Calculated properties

Q: What does hybrid DFT (HSE06) give for interstitial hydrogen in an amorphous HfO$_2$ stack between TiN(001) electrodes (1.6 Å from the outermost electrode layer at interface 1, areal density 8.6×10¹³ cm⁻²) (remark: one site in one model; includes a wider rearrangement of the stack; not checked against measurements)?
A: The formation energy at the electrode's Fermi level (against H2 molecules) is -0.61 eV.